[LDA (VWN)] Mg3P in Pm-3m, cubic: density of states within about 0.2 eV of the Fermi level = 0.379 states/eV per atom
[optB88-vdW] W3Re in Pm-3n, cubic: density of states within about 0.2 eV of the Fermi level = 0.860 states/eV per atom
[DFT-PBE] Pt4Pd2Si3 in Amm2, orthorhombic, strained +2.25% in shear between [010] and [100]: density of states within about 0.2 eV of the Fermi level = 0.232 states/eV per atom, energy relative to the unstrained cell = 1.905 meV/atom, shear stress = 1.851 GPa
[rev-vdW-DF2] InCuNiSn in Pmn21, orthorhombic: density of states within about 0.2 eV of the Fermi level = 0.387 states/eV per atom
[DFT-r2SCAN] NiFe in I41/amd: density of states within about 0.2 eV of the Fermi level = 0.791 states/eV per atom, mean Fermi velocity = 3.155 10⁵ m/s, spin polarisation near the Fermi level = -68.00 %, largest spin moment on one atom = 2.913 μB [experiment: Fe0.5Ni0.5 (alloy, Fm-3m): ordered moment 2.54 μB (single crystal, for Fe, 300 K, disordered, neutron scattering)]
[MS2] CoAl in P63/mmc, hexagonal: density of states within about 0.2 eV of the Fermi level = 0.578 states/eV per atom, spin polarisation near the Fermi level = -30.77 %, largest spin moment on one atom = 0.811 μB
[DFT-PBE] KBaAu2Al2 in Cm, monoclinic: density of states within about 0.2 eV of the Fermi level = 0.406 states/eV per atom
[DFT-PBE] PtPdGeSi in P4mm, tetragonal (remark: doubtful): density of states within about 0.2 eV of the Fermi level = 0.174 states/eV per atom